Computed values

SrW4O12 [Im-3m, no. 229], temperature: 300, grain: 20, mass of: Sr, mass: 1.0 by Boltzmann equation in r2SCAN, with Sr's mass set to 1 -> mean width of the phonons, as a share of their frequency, at 300 K by the Boltzmann equation in r2SCAN, with one element's mass changed 1.14 %, share of the lattice thermal conductivity that is tunnelling between modes at 300 K by the Boltzmann equation in r2SCAN, with one element's mass changed 3.25 %, share of the heat-carrying phonons' scattering that is by four-phonon collisions at 300 K by the Boltzmann equation in r2SCAN, with one element's mass changed 8.0 %, free path beyond which half of the heat is carried at 300 K by the Boltzmann equation in r2SCAN, with one element's mass changed 39.0 nm
HgInAsSe [R3m, no. 160], temperature: 300, grain: 20, mass of: Hg, mass: 112.4 by Boltzmann equation in r2SCAN+rVV10, with Hg's mass set to 112.4 -> mean width of the phonons, as a share of their frequency, at 300 K by the Boltzmann equation in r2SCAN, with one element's mass changed 5.70 %, share of the lattice thermal conductivity that is tunnelling between modes at 300 K by the Boltzmann equation in r2SCAN, with one element's mass changed 4.87 %, share of the heat-carrying phonons' scattering that is by four-phonon collisions at 300 K by the Boltzmann equation in r2SCAN, with one element's mass changed 42.5 %, free path beyond which half of the heat is carried at 300 K by the Boltzmann equation in r2SCAN, with one element's mass changed 12.9 nm
Gd3GaO6 [Cmc2_1, no. 36], temperature: 300, mass of: Ga, mass: 27.0 by Boltzmann equation in r2SCAN, with Ga's mass set to 27 -> mean width of the phonons, as a share of their frequency, at 300 K by the Boltzmann equation in r2SCAN, with one element's mass changed 2.00 %, share of the lattice thermal conductivity that is tunnelling between modes at 300 K by the Boltzmann equation in r2SCAN, with one element's mass changed 7.00 %, share of the heat-carrying phonons' scattering that is by four-phonon collisions at 300 K by the Boltzmann equation in r2SCAN, with one element's mass changed 6.0 %, free path beyond which half of the heat is carried at 300 K by the Boltzmann equation in r2SCAN, with one element's mass changed 66.4 nm
Y2AgTe [R-3m, no. 166], temperature: 300, mass of: Ag, mass: 40.0 by Boltzmann equation in r2SCAN, with Ag's mass set to 40 -> mean width of the phonons, as a share of their frequency, at 300 K by the Boltzmann equation in r2SCAN, with one element's mass changed 3.67 %, share of the lattice thermal conductivity that is tunnelling between modes at 300 K by the Boltzmann equation in r2SCAN, with one element's mass changed 6.21 %, share of the heat-carrying phonons' scattering that is by four-phonon collisions at 300 K by the Boltzmann equation in r2SCAN, with one element's mass changed 6.3 %, free path beyond which half of the heat is carried at 300 K by the Boltzmann equation in r2SCAN, with one element's mass changed 8.8 nm
scheelite-type RbReO4, temperature: 300, mass of: Rb, mass: 23.0 by Boltzmann equation in r2SCAN, with Rb's mass set to 23 -> mean width of the phonons, as a share of their frequency, at 300 K by the Boltzmann equation in r2SCAN, with one element's mass changed 12.77 %
Nb3N2 [R-3c, no. 167], temperature: 300, mass of: N, mass: 42.0 by Boltzmann equation in r2SCAN, with N's mass set to 42 -> mean width of the phonons, as a share of their frequency, at 300 K by the Boltzmann equation in r2SCAN, with one element's mass changed 0.28 %, share of the lattice thermal conductivity that is tunnelling between modes at 300 K by the Boltzmann equation in r2SCAN, with one element's mass changed 0.54 %, share of the heat-carrying phonons' scattering that is by four-phonon collisions at 300 K by the Boltzmann equation in r2SCAN, with one element's mass changed 2.7 %, free path beyond which half of the heat is carried at 300 K by the Boltzmann equation in r2SCAN, with one element's mass changed 75.5 nm
Cd2Sn2Bi3P [C2, no. 5], temperature: 300, mass of: Bi, mass: 121.8 by Boltzmann equation in r2SCAN+rVV10, with Bi's mass set to 121.8 -> mean width of the phonons, as a share of their frequency, at 300 K by the Boltzmann equation in r2SCAN, with one element's mass changed 2.95 %, share of the lattice thermal conductivity that is tunnelling between modes at 300 K by the Boltzmann equation in r2SCAN, with one element's mass changed 6.28 %, share of the heat-carrying phonons' scattering that is by four-phonon collisions at 300 K by the Boltzmann equation in r2SCAN, with one element's mass changed 25.0 %, free path beyond which half of the heat is carried at 300 K by the Boltzmann equation in r2SCAN, with one element's mass changed 11.7 nm
AgCd2GaTe4 [Cm], temperature: 300, grain: 20, mass of: Te, mass: 79.0 by Boltzmann equation in r2SCAN+rVV10, with Te's mass set to 79 -> mean width of the phonons, as a share of their frequency, at 300 K by the Boltzmann equation in r2SCAN, with one element's mass changed 3.50 %, share of the lattice thermal conductivity that is tunnelling between modes at 300 K by the Boltzmann equation in r2SCAN, with one element's mass changed 6.00 %, share of the heat-carrying phonons' scattering that is by four-phonon collisions at 300 K by the Boltzmann equation in r2SCAN, with one element's mass changed 31.0 %, free path beyond which half of the heat is carried at 300 K by the Boltzmann equation in r2SCAN, with one element's mass changed 34.3 nm
In2Zr3Te6 [C2/m, no. 12], temperature: 300, mass of: In, mass: 12.0 by Boltzmann equation in r2SCAN, with In's mass set to 12 -> mean width of the phonons, as a share of their frequency, at 300 K by the Boltzmann equation in r2SCAN, with one element's mass changed 6.36 %, share of the lattice thermal conductivity that is tunnelling between modes at 300 K by the Boltzmann equation in r2SCAN, with one element's mass changed 18.89 %, share of the heat-carrying phonons' scattering that is by four-phonon collisions at 300 K by the Boltzmann equation in r2SCAN, with one element's mass changed 11.0 %, free path beyond which half of the heat is carried at 300 K by the Boltzmann equation in r2SCAN, with one element's mass changed 7.2 nm
LuFe2ScO6 [P3, no. 143], temperature: 300, mass of: Sc, mass: 175.0 by Boltzmann equation in r2SCAN, with Sc's mass set to 175 -> mean width of the phonons, as a share of their frequency, at 300 K by the Boltzmann equation in r2SCAN, with one element's mass changed 2.10 %, share of the lattice thermal conductivity that is tunnelling between modes at 300 K by the Boltzmann equation in r2SCAN, with one element's mass changed 8.21 %, share of the heat-carrying phonons' scattering that is by four-phonon collisions at 300 K by the Boltzmann equation in r2SCAN, with one element's mass changed 4.5 %, free path beyond which half of the heat is carried at 300 K by the Boltzmann equation in r2SCAN, with one element's mass changed 64.8 nm
GaSn2Sb [I-42d, no. 122], temperature: 300, mass of: Ga, mass: 114.8 by Boltzmann equation in r2SCAN+rVV10, with Ga's mass set to 114.8 -> mean width of the phonons, as a share of their frequency, at 300 K by the Boltzmann equation in r2SCAN, with one element's mass changed 0.92 %, share of the lattice thermal conductivity that is tunnelling between modes at 300 K by the Boltzmann equation in r2SCAN, with one element's mass changed 1.28 %, share of the heat-carrying phonons' scattering that is by four-phonon collisions at 300 K by the Boltzmann equation in r2SCAN, with one element's mass changed 15.4 %, free path beyond which half of the heat is carried at 300 K by the Boltzmann equation in r2SCAN, with one element's mass changed 267.0 nm
GdAgTe2 [P-42_1m, no. 113], temperature: 300, mass of: Ag, mass: 197.0 by Boltzmann equation in r2SCAN, with Ag's mass set to 197 -> mean width of the phonons, as a share of their frequency, at 300 K by the Boltzmann equation in r2SCAN, with one element's mass changed 6.06 %, share of the lattice thermal conductivity that is tunnelling between modes at 300 K by the Boltzmann equation in r2SCAN, with one element's mass changed 17.89 %, share of the heat-carrying phonons' scattering that is by four-phonon collisions at 300 K by the Boltzmann equation in r2SCAN, with one element's mass changed 13.2 %, free path beyond which half of the heat is carried at 300 K by the Boltzmann equation in r2SCAN, with one element's mass changed 18.5 nm
Cu2InS3 [Cc, no. 9], temperature: 300, mass of: In, mass: 63.5 by Boltzmann equation in r2SCAN, with In's mass set to 63.5 -> mean width of the phonons, as a share of their frequency, at 300 K by the Boltzmann equation in r2SCAN, with one element's mass changed 2.12 %, share of the lattice thermal conductivity that is tunnelling between modes at 300 K by the Boltzmann equation in r2SCAN, with one element's mass changed 1.79 %, share of the heat-carrying phonons' scattering that is by four-phonon collisions at 300 K by the Boltzmann equation in r2SCAN, with one element's mass changed 17.4 %, free path beyond which half of the heat is carried at 300 K by the Boltzmann equation in r2SCAN, with one element's mass changed 208.8 nm
HfAsTe [Immm], temperature: 300, mass of: As, mass: 150.0 by Boltzmann equation in r2SCAN, with As's mass set to 150 -> mean width of the phonons, as a share of their frequency, at 300 K by the Boltzmann equation in r2SCAN, with one element's mass changed 0.31 %, share of the lattice thermal conductivity that is tunnelling between modes at 300 K by the Boltzmann equation in r2SCAN, with one element's mass changed 0.84 %, share of the heat-carrying phonons' scattering that is by four-phonon collisions at 300 K by the Boltzmann equation in r2SCAN, with one element's mass changed 10.0 %, free path beyond which half of the heat is carried at 300 K by the Boltzmann equation in r2SCAN, with one element's mass changed 35.9 nm